Calculated properties

Crystal & Symmetry & System & Functional & Result & experiment \\
\hline
CrVS$_{4}$ & I$\bar{4}$, No. 82 & 1:1 superlattice & PBE & ρ 2.525 g/cm3; ⟨d$_{NN}$⟩ 2.196 Å; lattice constant a 5.571 Å; length of lattice vector c 9.800 Å; average distance from Cr to its 4 nearest neighbors 2.195 Å; average distance from V to its 4 nearest neighbors 2.198 Å & - \\
GeNbCSn & P3m1, No. 156 & - & PBEsol & ρ 6.770 g/cm3; ⟨d$_{NN}$⟩ 2.210 Å; lattice constant a 3.342 Å; length of lattice vector c 7.513 Å; mean nearest-neighbour (NN) separation for niobium 2.017 Å & - \\
Pd2CoNiSi4 & P21/m & 2 + 2 superlattice & PBEsol & ρ 7.294 g/cm3; ⟨d$_{NN}$⟩ 2.357 Å; lattice constant a 6.340 Å; lattice constant b 3.278 Å; length of lattice vector c 9.702 Å; angle β between the conventional lattice vectors a and c 90.03 degrees & - \\
AgNaSe & P4/nmm, No. 129 & 1:1 superlattice & r²SCAN & ρ 4.981 g/cm3; ⟨d$_{NN}$⟩ 2.819 Å; lattice constant a 4.630 Å; length of lattice vector c 6.526 Å; average distance from Na to its 4 nearest neighbors 2.873 Å; average distance from Ag to its 4 nearest neighbors 2.793 Å & - \\
α-titanium & - & - & PBEsol & ρ 4.780 g/cm3; ⟨d$_{NN}$⟩ 2.838 Å; lattice constant a 2.893 Å; length of lattice vector c 4.588 Å; average distance from Ti to its 12 nearest neighbors 2.865 Å & density = 4.5 g/cm³ (α, hexagonal), a = 2.95, c = 4.71 Å (hcp) \\
GaAlAsP & P-4m2 & 2 + 2 superlattice & PBEsol & ρ 3.909 g/cm3; ⟨d$_{NN}$⟩ 2.401 Å; lattice constant a 3.936 Å; length of lattice vector c 11.11 Å; average distance from P to its 4 nearest neighbors 2.380 Å; average distance from As to its 4 nearest neighbors 2.438 Å & - \\
MoVN$_{2}$ & P$\bar{6}$m2, No. 187 & - & PBEsol & ρ 7.925 g/cm3; ⟨d$_{NN}$⟩ 2.091 Å; lattice constant a 2.793 Å; length of lattice vector c 5.426 Å; average distance from V to its 6 nearest neighbors 2.076 Å & - \\
IrPtNi2GeSi3 & Pm & 1 + 1 superlattice & PBEsol & ρ 10.20 g/cm3; ⟨d$_{NN}$⟩ 2.342 Å; lattice constant a 5.378 Å; lattice constant b 3.402 Å; length of lattice vector c 5.888 Å; angle β between the conventional lattice vectors a and c 90.42 degrees & - \\
La2Y2SbBi3 & Pmm2 & 2 + 2 superlattice & PBE & ρ 7.388 g/cm3; ⟨d$_{NN}$⟩ 3.186 Å; lattice constant a 6.486 Å; lattice constant b 9.161 Å; length of lattice vector c 9.111 Å; average distance from La to its 6 nearest neighbors 3.275 Å & - \\
In3GaAs4 & R3m & - & PBEsol & ρ 5.519 g/cm3; ⟨d$_{NN}$⟩ 2.565 Å; lattice constant a 4.232 Å; length of lattice vector c 41.55 Å; average distance from As to its 4 nearest neighbors 2.594 Å & - \\
K$_{4}$BrClI$_{2}$ & P2$_{1}$/m, No. 11 & 2:2 superlattice & LDA & ρ 3.171 g/cm3; ⟨d$_{NN}$⟩ 3.182 Å; lattice constant a 8.001 Å; lattice constant b 4.593 Å; length of lattice vector c 15.22 Å; angle β between the conventional lattice vectors a and c 100.3 degrees & - \\
CdSeO$_{4}$ (cadmium selenate) & Cmcm, No. 63 & - & PBE & ρ 4.634 g/cm3; ⟨d$_{NN}$⟩ 1.775 Å; lattice constant a 5.706 Å; lattice constant b 8.692 Å; length of lattice vector c 7.382 Å; average distance from Se to its 4 nearest neighbors 1.680 Å & - \\
NiPdSiGe & Pm, No. 6 & 1:1 superlattice & PBE & ρ 7.629 g/cm3; ⟨d$_{NN}$⟩ 2.397 Å; lattice constant a 5.521 Å; lattice constant b 3.484 Å; length of lattice vector c 6.016 Å; angle β between the conventional lattice vectors a and c 90.28 degrees & - \\
Fe2TeSeS2 & Pm & 2 + 2 superlattice & PBEsol & ρ 6.783 g/cm3; ⟨d$_{NN}$⟩ 2.282 Å; lattice constant a 4.690 Å; lattice constant b 3.532 Å; length of lattice vector c 11.30 Å; angle β between the conventional lattice vectors a and c 90.07 degrees & - \\
Al$_{2}$YN$_{3}$ & P$\bar{3}$m1, No. 164 & - & PBEsol & ρ 4.980 g/cm3; ⟨d$_{NN}$⟩ 2.138 Å; lattice constant a 3.081 Å; length of lattice vector c 7.497 Å; average distance from Al to its 6 nearest neighbors 2.110 Å & - \\
Hf3Ti & P4/mmm & - & PBE & ρ 11.44 g/cm3; ⟨d$_{NN}$⟩ 3.054 Å; lattice constant a 3.123 Å; length of lattice vector c 8.678 Å; average distance from Hf to its 8 nearest neighbors 3.099 Å & - \\
Li$_{2}$NaKCl$_{2}$I$_{2}$ & R3m, No. 160 & 1:1 superlattice & PBE & ρ 3.000 g/cm3; ⟨d$_{NN}$⟩ 2.916 Å; lattice constant a 4.252 Å; length of lattice vector c 42.50 Å; average distance from Na to its 6 nearest neighbors 3.053 Å; average distance from K to its 6 nearest neighbors 3.291 Å & - \\
SnTaSrBaO$_{6}$ & P4/mmm, No. 123 & 2:2 superlattice & r²SCAN & ρ 7.249 g/cm3; ⟨d$_{NN}$⟩ 2.199 Å; lattice constant a 4.126 Å; length of lattice vector c 16.70 Å; average distance from Ba to its 12 nearest neighbors 2.967 Å; average distance from Sr to its 12 nearest neighbors 2.897 Å & - \\
Ga$_{2}$Al$_{2}$SbAs$_{3}$ & R3m, No. 160 & - & PBE & ρ 4.430 g/cm3; ⟨d$_{NN}$⟩ 2.508 Å; lattice constant a 4.151 Å; length of lattice vector c 40.68 Å; average distance from Al to its 4 nearest neighbors 2.545 Å & - \\
ZrTiO$_{4}$ (zirconium titanate) & P2$_{1}$2$_{1}$2, No. 18 & - & PBEsol & ρ 4.985 g/cm3; ⟨d$_{NN}$⟩ 1.955 Å; lattice constant a 4.729 Å; lattice constant b 5.081 Å; length of lattice vector c 5.631 Å; average distance from Zr to its 6 nearest neighbors 2.092 Å & ZrTiO4 (orthorhombic, Pbcn): density = 5.15 g/cm³ (theoretical density from unit cell) \\
HfZrO4 & Pmma & 2 + 2 superlattice & PBE & ρ 6.428 g/cm3; ⟨d$_{NN}$⟩ 2.075 Å; lattice constant a 4.018 Å; lattice constant b 4.018 Å; length of lattice vector c 10.68 Å; average distance from Zr to its 6 nearest neighbors 2.110 Å & - \\
Ta$_{2}$AgKO$_{6}$ & P4/mmm, No. 123 & 1:1 superlattice & PBE & ρ 7.800 g/cm3; ⟨d$_{NN}$⟩ 2.167 Å; lattice constant a 4.009 Å; length of lattice vector c 8.014 Å; average distance from K to its 12 nearest neighbors 2.835 Å; average distance from Ag to its 12 nearest neighbors 2.833 Å & - \\
In3GaAl2Sb3As3 & Pm & 2 + 2 superlattice & PBEsol & ρ 5.135 g/cm3; ⟨d$_{NN}$⟩ 2.570 Å; lattice constant a 8.723 Å; lattice constant b 4.317 Å; length of lattice vector c 18.18 Å; angle β between the conventional lattice vectors a and c 90.02 degrees & - \\
PbP & P$\bar{3}$m1, No. 164 & - & PBE & ρ 6.532 g/cm3; ⟨d$_{NN}$⟩ 2.472 Å; lattice constant a 4.291 Å; length of lattice vector c 7.593 Å; average distance from Pb to its 3 nearest neighbors 2.777 Å & - \\
WTaSi$_{2}$C$_{4}$ & P222$_{1}$, No. 17 & 2:2 superlattice & PBEsol & ρ 8.232 g/cm3; ⟨d$_{NN}$⟩ 1.936 Å; lattice constant a 4.646 Å; lattice constant b 8.770 Å; length of lattice vector c 4.644 Å; average distance from W to its 4 nearest neighbors 2.038 Å & - \\
ZnPdTiHf & P4mm, No. 99 & 3:3 superlattice & PBEsol & ρ 10.15 g/cm3; ⟨d$_{NN}$⟩ 2.754 Å; lattice constant a 3.272 Å; length of lattice vector c 18.24 Å; average distance from Ti to its 14 nearest neighbors 2.901 Å; average distance from Hf to its 14 nearest neighbors 3.003 Å & - \\
NiPdTe$_{2}$Se$_{2}$ & P2/m, No. 10 & 1:1 superlattice & PBEsol & ρ 7.669 g/cm3; ⟨d$_{NN}$⟩ 2.468 Å; lattice constant a 4.979 Å; lattice constant b 3.790 Å; length of lattice vector c 6.642 Å; angle β between the conventional lattice vectors a and c 92.66 degrees & - \\
Al$_{2}$AsP & P$\bar{4}$m2, No. 115 & 4:4 superlattice & PBE & ρ 2.995 g/cm3; ⟨d$_{NN}$⟩ 2.429 Å; lattice constant a 3.975 Å; length of lattice vector c 22.44 Å; average distance from P to its 4 nearest neighbors 2.401 Å; average distance from As to its 4 nearest neighbors 2.464 Å & - \\
Mo$_{2}$ZrHfN$_{4}$ & P$\bar{6}$m2, No. 187 & 2:2 superlattice & PBE & ρ 9.654 g/cm3; ⟨d$_{NN}$⟩ 2.210 Å; lattice constant a 2.964 Å; length of lattice vector c 23.40 Å; average distance from Hf to its 6 nearest neighbors 2.317 Å; average distance from Zr to its 6 nearest neighbors 2.358 Å & - \\
NbTaSi$_{2}$C$_{4}$ & P3m1, No. 156 & 1:1 superlattice & PBEsol & ρ 6.459 g/cm3; ⟨d$_{NN}$⟩ 1.954 Å; lattice constant a 3.187 Å; length of lattice vector c 11.05 Å; average distance from Nb to its 4 nearest neighbors 2.074 Å; average distance from Ta to its 4 nearest neighbors 2.065 Å & - \\
CuNiRh & Imm2, No. 44 & - & PBEsol & ρ 10.45 g/cm3; ⟨d$_{NN}$⟩ 2.538 Å; lattice constant a 2.601 Å; lattice constant b 3.558 Å; length of lattice vector c 7.728 Å; average distance from Rh to its 12 nearest neighbors 2.567 Å & - \\
NaTaO$_{3}$ (sodium tantalate) & Amm2, No. 38 & - & r²SCAN & ρ 6.784 g/cm3; ⟨d$_{NN}$⟩ 2.075 Å; lattice constant a 3.944 Å; lattice constant b 5.585 Å; length of lattice vector c 5.600 Å; average distance from Ta to its 6 nearest neighbors 1.977 Å & NaTaO3 (perovskite type, Pnma): density = 7.119 g/cm³ (X-ray cell volume) \\